Task: estimate the PET-MAD-S 1.6 (machine-learned potential) result for hafnium zirconium nitride (HfZrN2) (space group P-6m2, no. 187) ((11-20) biaxial strain, ε∥ = +3%, ε⊥ = 0).
Answer: total energy per atom referenced to zero strain 37.53 meV per atom and avg. in-plane stress (+ = tension) 16.07 GPa

Task: estimate the CHGNet 0.3.0 (machine-learned potential) result for niobium tungsten oxide (Nb3WO8) (space group Cmmm, no. 65) ((100) plane strained biaxially by +1.5%) (remark: doubtful: it relaxed to a cell whose proportions differ from the given one's by over 8%).
Answer: total energy per atom referenced to zero strain 5.212 meV per atom and avg. in-plane stress (+ = tension) 4.405 GPa

Q: What does GGA-PBEsol give for MgZnSiO4 (space group I212121, no. 24) ([010] axis strained uniaxially by +0.5%)?
A: The total energy per atom referenced to zero strain is 0.015 meV per atom and the uniaxial stress (+ tensile, − compressive) is 0.223 GPa.

Q: What does Tersoff (force field) give for GeSi15 (space group P3m1, no. 156) (strained +3.6% in shear between [0001] and [11-20])?
A: The total energy per atom referenced to zero strain is 3.748 meV per atom and the shearing stress (τ) is 1.649 GPa.

Q: What does GGA-PBE give for Nb2O5 (niobium(V) oxide) (space group Pmmn, no. 59) ((001) biaxial strain, ε∥ = +2.4%, ε⊥ = 0) (remark: doubtful)?
A: The total energy per atom referenced to zero strain is 20.72 meV per atom.

Q: What does LDA give for 2H-molybdenum ditelluride ([11-20] axis strained uniaxially by +1%)?
A: The total energy per atom referenced to zero strain is 0.926 meV per atom and the uniaxial stress (+ tensile, − compressive) is 1.205 GPa.

Q: What does GGA-PBEsol give for barium zinc antimonide (Ba2ZnSb2) (space group Ibam, no. 72) ((001) plane strained biaxially by -0.5%)?
A: The total energy per atom referenced to zero strain is 0.503 meV per atom and the avg. in-plane stress (+ = tension) is -0.434 GPa.

Task: estimate the MACE-MPA-0 (machine-learned potential) result for SnGeSi2O8 (space group Cmm2, no. 35) ((001) biaxial strain, ε∥ = -3%, ε⊥ = 0).
Answer: total energy per atom referenced to zero strain 29.12 meV per atom and avg. in-plane stress (+ = tension) -17.93 GPa

Task: estimate the r²SCAN result for RbC8 (rubidium graphite) (space group Fddd, no. 70) ([010] axis strained uniaxially by -1.2%).
Answer: total energy per atom referenced to zero strain 3.606 meV per atom and uniaxial stress (+ tensile, − compressive) -7.315 GPa

Task: estimate the CHGNet 0.3.0 (machine-learned potential) result for lithium niobium bismuth oxide (Li2NbBiO6) (space group R3, no. 146) ((0001) plane strained biaxially by +1%).
Answer: total energy per atom referenced to zero strain 1.027 meV per atom and avg. in-plane stress (+ = tension) 1.055 GPa

Q: What does PBE+D3(BJ) give for MoSeTe (space group P-3m1, no. 164) ((0001) biaxial strain, ε∥ = +3%, ε⊥ = 0)?
A: The total energy per atom referenced to zero strain is 21.58 meV per atom and the avg. in-plane stress (+ = tension) is 5.077 GPa.

Task: estimate the SevenNet-l3i5 (machine-learned potential) result for the Mn-Fe-Pd-Ni compound Mn2Fe2PdNi11 (space group Amm2, no. 38) ((100) plane strained biaxially by -1%).
Answer: total energy per atom referenced to zero strain 1.394 meV per atom and avg. in-plane stress (+ = tension) -1.991 GPa

Q: What does SevenNet-0 (machine-learned potential) give for Cd3ZnSe2Te2 (space group P3m1) (-4.5% uniaxial strain along [0001], other dimensions held)?
A: The total energy per atom referenced to zero strain is 13.41 meV per atom and the uniaxial stress (+ tensile, − compressive) is -3.089 GPa.

Q: What does PET-OMat-S (machine-learned potential) give for Cu2InAlO4 (space group C2/m) (-1% biaxial strain in the (010) plane)?
A: The total energy per atom referenced to zero strain is 2.580 meV per atom and the avg. in-plane stress (+ = tension) is -3.384 GPa.

Task: estimate the PET-OMat-S (machine-learned potential) result for GeSi2N4 (space group R3m) (+1.5% uniaxial strain along [0001]).
Answer: total energy per atom referenced to zero strain 3.796 meV per atom and uniaxial stress (+ tensile, − compressive) 9.009 GPa

Q: What does GGA-PBE give for barium calcium titanium oxide (BaCaTi2O6) (space group P4mm, no. 99) ((001) plane strained biaxially by +1%)?
A: The total energy per atom referenced to zero strain is 1.282 meV per atom and the avg. in-plane stress (+ = tension) is 1.614 GPa.

Q: What does LDA give for Zr2SeTe3 (space group P3m1) (+1% biaxial strain in the (0001) plane, other dimensions held)?
A: The total energy per atom referenced to zero strain is 2.308 meV per atom and the avg. in-plane stress (+ = tension) is 1.299 GPa.

Task: estimate the PET-OMat-S (machine-learned potential) result for hafnium tungsten molybdenum carbide (Hf2WMo2C5) (space group R-3m, no. 166) ((0001) biaxial strain, ε∥ = -3%, ε⊥ = 0).
Answer: total energy per atom referenced to zero strain 45.54 meV per atom and avg. in-plane stress (+ = tension) -23.21 GPa

Task: estimate the LDA result for In3GaSe2S2 (space group P3m1, no. 156) ((0001) plane strained biaxially by +1.5%) (remark: doubtful: it includes the strain energy of another functional's geometry).
Answer: total energy per atom referenced to zero strain 9.711 meV per atom

Task: estimate the PET-OMAD-S (machine-learned potential) result for NiAs-type PtSb (space group P63/mmc, no. 194) ((11-20) plane strained biaxially by +2%).
Answer: total energy per atom referenced to zero strain 8.431 meV per atom and avg. in-plane stress (+ = tension) 3.221 GPa

Task: estimate the r²SCAN result for InGa2N3 (space group I-4m2) (+2% biaxial strain in the (001) plane).
Answer: total energy per atom referenced to zero strain 6.562 meV per atom and avg. in-plane stress (+ = tension) 4.037 GPa

Q: What does PET-OMAD-S (machine-learned potential) give for the Ni-Cu-Sn compound Ni3Cu3Sn2 (space group P-6m2, no. 187) (strained +4.5% in shear between [11-20] and [1-100])?
A: The total energy per atom referenced to zero strain is 3.727 meV per atom and the shearing stress (τ) is 2.104 GPa.

Q: What does rigid-ion Morse (force field) give for ScAlO3 (scandium aluminate) (space group R3c, no. 161) ((0001) biaxial strain, ε∥ = +3%, ε⊥ = 0)?
A: The total energy per atom referenced to zero strain is 29.66 meV per atom and the avg. in-plane stress (+ = tension) is 14.59 GPa.

Q: What does r²SCAN give for lead cadmium selenide (Pb3Cd2Se5) (space group C2/m, no. 12) ((001) plane strained biaxially by -2%)?
A: The total energy per atom referenced to zero strain is 7.808 meV per atom and the avg. in-plane stress (+ = tension) is -2.276 GPa.

Task: estimate the PET-OMAD-S (machine-learned potential) result for ZrO2 (zirconium dioxide) (space group P42/nmc, no. 137) (uniaxially strained by +1.5% along [110], zero transverse strain).
Answer: total energy per atom referenced to zero strain 3.416 meV per atom and uniaxial stress (+ tensile, − compressive) 6.498 GPa

Q: What does Buckingham (force field) give for brookite (titanium dioxide) ([001] axis strained uniaxially by -3%)?
A: The total energy per atom referenced to zero strain is 6.323 meV per atom and the uniaxial stress (+ tensile, − compressive) is -6.444 GPa.

Task: estimate the LDA result for NaO4I (space group I41/a, no. 88) (uniaxially strained by +2.4% along [110], zero transverse strain).
Answer: total energy per atom referenced to zero strain 1.599 meV per atom and uniaxial stress (+ tensile, − compressive) 1.526 GPa

Q: What does PBE+D3 give for Na2CO3 (sodium carbonate) (space group C2/m, no. 12) ([001] axis strained uniaxially by +1%)?
A: The total energy per atom referenced to zero strain is 0.180 meV per atom and the uniaxial stress (+ tensile, − compressive) is 0.488 GPa.

Task: estimate the GGA-PBE result for w-boron nitride (space group P63mc, no. 186) ([11-20] axis strained uniaxially by -2.4%).
Answer: total energy per atom referenced to zero strain 10.28 meV per atom and uniaxial stress (+ tensile, − compressive) -23.33 GPa

Task: estimate the MACE-MPA-0 (machine-learned potential) result for In2GaAlO6 (space group R3) (+0.8% biaxial strain in the (0001) plane).
Answer: total energy per atom referenced to zero strain 1.655 meV per atom and avg. in-plane stress (+ = tension) 2.935 GPa

Task: estimate the GFN1-xTB (tight binding) result for WMoSSe3 (space group P3m1) (+3% biaxial strain in the (0001) plane, other dimensions held).
Answer: total energy per atom referenced to zero strain 18.87 meV per atom and avg. in-plane stress (+ = tension) 5.085 GPa

Task: estimate the MEAM (force field) result for the Co-Pd compound CoPd (space group Pmmn, no. 59) ((010) biaxial strain, ε∥ = +1.5%, ε⊥ = 0) (remark: doubtful: it relaxed to a cell whose proportions differ from the given one's by over 8%).
Answer: total energy per atom referenced to zero strain 10.96 meV per atom and avg. in-plane stress (+ = tension) 8.560 GPa